Calculated properties

O interstitial in amorphous In-Ga-Zn-O (In:Ga:Zn = 1:3:2), at a site where it rests at charge 0 as a peroxide ion, with O bonded to Ga at 1.92 Å, Zn at 2.12 Å, and O bonded to Ga at 1.89 Å, Zn at 2.00 Å by DD-PBE0 (remark: a learned potential made the glass; not checked against measurements, and a related check on crystals missed; a single hole may be bound too weakly; one site in one model) => (0/-) CTL below the CBM 1.19 eV, (-/2-) CTL below the CBM 1.96 eV, (0/-) CTL above the VBM 2.77 eV, (-/2-) CTL above the VBM 2.00 eV
hydroxylated (101) surface of α-cristobalite SiO₂, 4.9 OH nm⁻², all single silanols, reaction La-O-H* + HfCl4 → La-O-HfCl3* + HCl (next cycle's ligand exchange; following O-H* + LaCp3 → O-La(C5H5)2* + CpH and then O-La(C5H5)2* + H2O → O-La(C5H5)(OH)* + CpH and then O-La(C5H5)(OH)* + H2O → O-La(OH)2* + CpH; the grafted La is bonded to two O and two OH of the surface), 1.63 nm² cell by rev-vdW-DF2//r²SCAN+rVV10 (remark: r2SCAN+rVV10 missed its lab check on barriers; a higher saddle may lie on the way; a lower path may exist; other bonds change too; the reference surface relaxed to a lower form) => activation energy with respect to the adsorbed reactant 1.76 eV, transition-state energy relative to the separated reactants -0.52 eV, reverse activation barrier measured from the adsorbed final state 0.01 eV, overall kinetic barrier for reaction and desorption (largest cumulative climb between any state and a later one) 2.09 eV
S impurity at the coincidence-matched Ir(111)/Ta(110) (bcc) heterointerface, one solute atom per 0.77 nm², matched at 6:5 surface cells, rotated by 19.5°, Ta strained by 0.8% and -1.3% by DFT-PBEsol (remark: the same calculation in r2SCAN missed its lab check; an idealized interface, with no sites tried inside the Ta; the conductor would break within itself first) => Rice-Wang embrittlement energy per solute atom, signed negative for embrittlers and positive for cohesion enhancers, solute ending up on the Ir fracture surface -3.26 eV
gas-phase reaction SiH3(OiPr) → SiH3 + OiPr by a collision-limit estimate on r²SCAN-D4//PBE0-D3(BJ) (remark: not checked against measurements) => log10(k∞,max/s⁻¹) at 200 °C -29.2, log10(k∞,max/s⁻¹) at 300 °C -20.9, log10(k∞,max/s⁻¹) at 400 °C -15.0
the second transition state in the aqueous cleavage of the Ga-O bond of Ga(OH)2(H2O)-OIn(OH)2(H2O) (a cluster model of an oxide of In, Ga, Zn or Sn, such as IGZO or ITO) by H3PO4, 3 further explicit waters, etchant at 1 mol/L, a path on which the metal first binds the new group; at this point: Ga-O breaks by ωB97M-V/SMD//B3LYP-D4 => Wiberg bond order between the central Ga and the leaving O 0.12, IAO partial charge of the central Ga 1.35 e, IAO charge q(O) of the leaving atom -0.93 e
clean (001) surface of silicon with 2×1 periodicity, reaction NH3(g) → NH2* + H* (dissociative adsorption) at neighbouring atoms of two dimers in one row (bare Ge and bare Ge), 2.36 nm² cell by r²SCAN+rVV10 (remark: this method missed its lab check on barriers; a state with two lone dangling bonds may have a lower, spin-polarized form) => transition-state energy relative to the separated reactants -0.05 eV, barrier for the reverse reaction 0.94 eV
conversion of Ta(NH₃)Cl₄* to Ta(HCl)(NH₂)Cl₃* on N-terminated ε-TaN(101̄1) by rev-vdW-DF2 (remark: this method puts whole depositions too far uphill) => energy of reaction with all species adsorbed separately 0.94 eV
bare copper(111), reaction [I]* + Hf(NMe2)4 → NMe2* + [I]Hf(NMe2)3 (Hf(NMe2)4 = tetrakis(dimethylamido)hafnium) at a full inhibitor layer of iodoethane (bound by EtI → C2H5* + I*; 2.7 per nm²), 1.48 nm² cell by r²SCAN+rVV10 (remark: not checked against measurements) => overall energy change of reaction from isolated reactants to isolated products 0.79 eV
cleavage of the Si-N bond in Si(NH₂)₂(OH)-NHSiH₃ (Si3N4 cluster model) by aqueous HF in the presence of H₃PO₄, 3 further explicit waters, etchant at 1 mol/L, its parts already together, associative path by PBE0-D3(BJ)/SMD//B3LYP-D4 (remark: this method missed its lab check; the vibrations don't confirm a saddle; probably overstates the barrier, as another protonated group would leave first; ωB97M-V's Si-N barriers are far below those from measured etch rates) => effective activation Gibbs energy at 25 °C (maximum rise above the lowest preceding minimum, reactants and off-path minima included) 67.2 kJ mol⁻¹, decadic logarithm of the Eyring–Polanyi rate per bond in s⁻¹ at 25 °C with the pre-formed etchant complex at 1 mol dm⁻³ 1.0
amorphous indium gallium oxide with an atomic In:Ga ratio of 1:5, O atom (neighbours Ga at 1.81 Å (which has 3 O), Ga at 2.07 Å (5 O), In at 2.29 Å (6 O); 2.25 Å from the defect) at an O vacancy (charge +1; the missing O was bonded to 3 Ga; nearest metals Ga at 1.2 Å, Ga at 1.8 Å, Ga at 3.3 Å, Ga at 3.6 Å and Ga at 3.6 Å) by HSE06 on r²SCAN geometries (remark: a learned potential made the glass; this form is never the stable one in HSE06) => site-projected s spin magnetisation (PAW sphere) 0.004 electrons, p component of the local spin magnetization in the PAW sphere 0.045 electrons
gaseous TaF5, name: tantalum pentafluoride by r²SCAN-D4//ωB97X-D3(BJ) (remark: not checked against measurements) => IP_vert 13.97 eV, ionization energy (adiabatic) 13.32 eV, vertical first electron affinity 0.33 eV, adiabatic electron affinity (AEA) 1.03 eV, vertical detachment energy of the anion 2.39 eV
C (Fd3̄m, No. 227), Ge at an interstitial site, in the lowest form on its migration path by DFT (r2SCAN) (remark: this method missed its lab check) => minimum principal component of the elastic dipole tensor for q = 0 (positive = expansive) 42.2 eV, intermediate principal elastic dipole component, charge 0 (sign convention: positive = expansive) 47.5 eV, maximum eigenvalue of the elastic dipole tensor Pij for q = 0 (positive = expansive) 92.9 eV
gaseous AsH2(SiH3), name: (silyl)arsine by CCSD(T)//ωB97X-D3(BJ) (remark: not checked against measurements; the ion is at best metastable) => adiabatic electron affinity (AEA) -0.45 eV, vertical detachment energy of the anion 0.70 eV
hexagonal GaN, Gd atom occupying a Ga lattice site, neutral by DFT (r2SCAN) => Gd-N bond length (3 nearest N atoms) 2.20 Å, spring constant along the Gd–N axis for each of the 3 nearest N atoms 11.2 eV/Å², interatomic distance r(Gd–N) to the 4th closest N atom 2.22 Å, k_stretch(Gd–N) for the 4th nearest N 9.9 eV/Å²
monoclinic ZrO2 (P21/c), vacancy of O next to a vacancy of Zr, charge -1, spin 1/2, on the O site with 3 Zr at a mean 2.09 Å, about C1 symmetry, nucleus: O with 3 Zr at 2.06 to 2.17 Å, 2.6 Å from the atom with the most spin by hybrid DFT (HSE06) (remark: this charge is never the stable one) => ¹⁷O Fermi contact term -11.5 MHz, ¹⁷O dipolar hyperfine coupling T (A∥ = a_iso + 2T) -7.64 MHz, nuclear quadrupole coupling constant of ¹⁷O 1.00 MHz, quadrupolar asymmetry parameter ηQ 0.71, Voronoi spin population of the atom 0.042 electrons, l = 0 projected spin population in the atom's PAW sphere 0.002 electrons
an isolated pair of neutral H and Pd atoms, lowest electronic state found, classical scattering by the repulsive part of the potential, by centre-of-mass energy by scalar-relativistic LDA (remark: not checked against measurements) => momentum-transfer cross section at 100 eV 1.02 Å², momentum-transfer cross section at 300 eV 0.509 Å², momentum-transfer cross section at 1000 eV 0.184 Å², momentum-transfer cross section at 3000 eV 0.0588 Å²
NiAl (Pm3̄m, No. 221), bound F–vacancy pair, with the vacancy on the Ni site,, F next to 2 Al, including the vacancy's formation, F taken from HF with release of H2, removed Ni referred to the pure element by RPBE on rescaled r²SCAN geometries (remark: not checked against measurements) => solution energy without ZPE correction 2.22 eV, zero-point-corrected dissolution energy (zero-point term from r²SCAN) 2.15 eV
gas-phase dissociation Zr(OEt)4⁺ → Zr(OEt)3 + OEt⁺ (rearranged) by ωB97M-V//ωB97X-D3(BJ) (remark: not checked against measurements) => reaction energy for dissociation at 0 K 2.35 eV
zinc blende GaN with Ca on 25% of the cation sites and Si on 25% of the cation sites, stress-free, one quasi-random Ga24Ca12Si12N48 cell by HSE06 on r²SCAN+rVV10 geometries (remark: this method missed its lab check) => calculated VBM–CBM gap (counting any defect levels) 2.27 eV
wz-AlN containing Mg and Zr at overall cation-site fractions of 12.5% and 12.5%, with the dopants arranged in unbroken columns along [0001], stress-free, Al36Mg6Zr6N48 cell by DFT (r2SCAN) (remark: not checked against measurements) => a lattice parameter 3.214 Å, cell parameter c 5.013 Å
InGaZnO₄ (amorphous, quench rate = 270 K/ps), O atom (bonded to 2 In and 2 Ga; 3.96 Å from the defect) at interstitial H (charge -1; as a hydroxyl; nearest metals Ga at 2.5 Å, Ga at 2.6 Å, Zn at 2.6 Å, In at 2.7 Å and Ga at 2.8 Å) by LAK on r²SCAN geometries (remark: such values missed their lab check; a learned potential made the glass; it may ionize in a larger cell; metals trap two of the electrons, and in HSE06 such forms are almost never as stable as charge +1; includes a lasting rearrangement of the glass) => ¹⁷O NMR quadrupolar coupling parameter C_Q 5.14 MHz
Lu₂ReC₂ (Pnma, No. 62), r2SCAN structure, axes b < a < c by r²SCAN+SOC + Boltzmann transport with a constant mean free path (remark: the same calculation in r2SCAN missed its lab check) => weak-field ordinary Hall coefficient at 295 K with the magnetic field along the a axis -2.54 ×10⁻¹⁰ m³/C, normal Hall coefficient at 295 K (low field along b, negative for n-type conduction) 14.9 ×10⁻¹⁰ m³/C, ordinary weak-field Hall coefficient at 295 K with the field along the c axis (negative for electron-like carriers) -0.847 ×10⁻¹⁰ m³/C, low-field ordinary Hall constant at 295 K, averaged over field directions (positive if hole-like) 3.82 ×10⁻¹⁰ m³/C
Σ77 (645)[11-2] symmetric tilt grain boundary in CsCl-type RuAl by DFT (r2SCAN) (remark: not checked against measurements) => GBE 1.536 J/m^2, area-normalized excess volume 0.31 Å
a vacancy of P in free-standing monolayer phosphorene by r²SCAN+rVV10 (remark: not checked against measurements) => formation energy when neutral (from black P) 1.72 eV, formation energy when neutral (with P from the monolayer itself) 1.81 eV